compound & case & method & remark & result \\
\hline
gaseous In(NEtMe)2 & name: bis(ethylmethylamido)indium & binary-encounter-Bethe (BEB) theory on G0W0 levels//ωB97X-D3(BJ) & this method missed its lab check & maximum of the total ionization cross section σ$_{ion}$(E) for electron collisions 28.7 Å² \\
gaseous CFBrI2 & name: bromofluorodiiodomethane & binary-encounter-Bethe (BEB) theory on G0W0 levels//ωB97X-D3(BJ) & this method missed its lab check & maximum of the total ionization cross section σ$_{ion}$(E) for electron collisions 17.3 Å² \\
gaseous InCl2(Me-amd) & name: dichloro(N,N'-dimethylacetamidinato)indium & binary-encounter-Bethe (BEB) theory on G0W0 levels//ωB97X-D3(BJ) & this method missed its lab check & maximum of the total ionization cross section σ$_{ion}$(E) for electron collisions 25.9 Å² \\
gaseous PH2(OH) & name: hydroxyphosphine & binary-encounter-Bethe (BEB) theory on Hartree-Fock orbitals with an ωB97M-V threshold & this method missed its lab check & maximum of the total ionization cross section σ$_{ion}$(E) for electron collisions 5.80 Å² \\
gaseous ClNO & name: nitrosyl chloride & binary-encounter-Bethe (BEB) theory on G0W0 levels//ωB97X-D3(BJ) & this method missed its lab check & maximum of the total ionization cross section σ$_{ion}$(E) for electron collisions 6.54 Å² \\
gaseous Ga(MeCp)Me & name: methyl(methylcyclopentadienyl)gallium & binary-encounter-Bethe (BEB) theory on G0W0 levels//ωB97X-D3(BJ) & this method missed its lab check & maximum of the total ionization cross section σ$_{ion}$(E) for electron collisions 22.2 Å² \\
gaseous MnCp(CO)(SMe2) & name: carbonyl(cyclopentadienyl)(dimethyl sulfide)manganese & binary-encounter-Bethe (BEB) theory on Hartree-Fock orbitals with an ωB97M-V threshold & not checked against measurements & maximum of the total ionization cross section σ$_{ion}$(E) for electron collisions 25.2 Å²; electron energy at the peak of the ionisation cross section 80 eV \\
gaseous SiF3(hfac) & name: trifluoro(hexafluoroacetylacetonato)silane & binary-encounter-Bethe (BEB) theory on G0W0 levels//ωB97X-D3(BJ) & this method missed its lab check & maximum of the total ionization cross section σ$_{ion}$(E) for electron collisions 22.6 Å² \\
gaseous SiMe2(SH) & name: dimethyl(sulfanyl)silicon & binary-encounter-Bethe (BEB) theory on Hartree-Fock orbitals with an ωB97M-V threshold & this method missed its lab check & maximum of the total ionization cross section σ$_{ion}$(E) for electron collisions 13.3 Å² \\
gaseous CH2FBr & name: bromofluoromethane & binary-encounter-Bethe (BEB) theory on Hartree-Fock orbitals with an ωB97M-V threshold & this method missed its lab check & maximum of the total ionization cross section σ$_{ion}$(E) for electron collisions 7.08 Å² \\
gaseous NHEt & name: ethylaminyl radical & binary-encounter-Bethe (BEB) theory on G0W0 levels//ωB97X-D3(BJ) & this method missed its lab check & maximum of the total ionization cross section σ$_{ion}$(E) for electron collisions 8.23 Å² \\
gaseous GaCl2(OtBu) & name: (tert-butoxo)dichlorogallium & binary-encounter-Bethe (BEB) theory on Hartree-Fock orbitals with an ωB97M-V threshold & this method missed its lab check & maximum of the total ionization cross section σ$_{ion}$(E) for electron collisions 20.1 Å² \\
gaseous WO2(OH)(OtBu) & name: (tert-butoxo)(hydroxo)dioxotungsten & binary-encounter-Bethe (BEB) theory on G0W0 levels//ωB97X-D3(BJ) & not checked against measurements & maximum of the total ionization cross section σ$_{ion}$(E) for electron collisions 22.2 Å²; electron energy at the peak of the ionisation cross section 84 eV \\
gaseous GeH2(CO) & name: carbonyldihydridogermanium & binary-encounter-Bethe (BEB) theory on G0W0 levels//ωB97X-D3(BJ) & this method missed its lab check & maximum of the total ionization cross section σ$_{ion}$(E) for electron collisions 7.65 Å² \\
gaseous BCl2(NMe3) & name: dichloro(trimethylamine)boron & binary-encounter-Bethe (BEB) theory on G0W0 levels//ωB97X-D3(BJ) & this method missed its lab check & maximum of the total ionization cross section σ$_{ion}$(E) for electron collisions 20.7 Å² \\
gaseous GeF2Br2 & name: dibromodifluorogermane & binary-encounter-Bethe (BEB) theory on G0W0 levels//ωB97X-D3(BJ) & this method missed its lab check & maximum of the total ionization cross section σ$_{ion}$(E) for electron collisions 12.3 Å² \\
gaseous SiH3Br & name: bromosilane & binary-encounter-Bethe (BEB) theory on G0W0 levels//ωB97X-D3(BJ) & this method missed its lab check & maximum of the total ionization cross section σ$_{ion}$(E) for electron collisions 8.77 Å² \\
gaseous ZrCl3(hfac) & name: trichloro(hexafluoroacetylacetonato)zirconium & binary-encounter-Bethe (BEB) theory on G0W0 levels//ωB97X-D3(BJ) & not checked against measurements & maximum of the total ionization cross section σ$_{ion}$(E) for electron collisions 30.9 Å²; electron energy at the peak of the ionisation cross section 90 eV \\
gaseous VO(OiPr) & name: isopropoxooxovanadium & binary-encounter-Bethe (BEB) theory on G0W0 levels//ωB97X-D3(BJ) & not checked against measurements & maximum of the total ionization cross section σ$_{ion}$(E) for electron collisions 16.5 Å²; electron energy at the peak of the ionisation cross section 82 eV \\
gaseous GaMe(OiPr) & name: isopropoxo(methyl)gallium & binary-encounter-Bethe (BEB) theory on G0W0 levels//ωB97X-D3(BJ) & this method missed its lab check & maximum of the total ionization cross section σ$_{ion}$(E) for electron collisions 17.3 Å² \\
gaseous SnMe(SiH3) & name: methyl(silyl)tin & binary-encounter-Bethe (BEB) theory on Hartree-Fock orbitals with an ωB97M-V threshold & this method missed its lab check & maximum of the total ionization cross section σ$_{ion}$(E) for electron collisions 12.4 Å² \\
gaseous ZnF & name: zinc monofluoride & binary-encounter-Bethe (BEB) theory on G0W0 levels//ωB97X-D3(BJ) & this method missed its lab check & maximum of the total ionization cross section σ$_{ion}$(E) for electron collisions 4.59 Å² \\
gaseous Nb(iPr)F4 & name: tetrafluoro(isopropyl)niobium & binary-encounter-Bethe (BEB) theory on Hartree-Fock orbitals with an ωB97M-V threshold & not checked against measurements & maximum of the total ionization cross section σ$_{ion}$(E) for electron collisions 14.2 Å²; electron energy at the peak of the ionisation cross section 99 eV \\
gaseous Sb(SMe)3 & name: tris(methanethiolato)antimony & binary-encounter-Bethe (BEB) theory on Hartree-Fock orbitals with an ωB97M-V threshold & this method missed its lab check & maximum of the total ionization cross section σ$_{ion}$(E) for electron collisions 24.2 Å² \\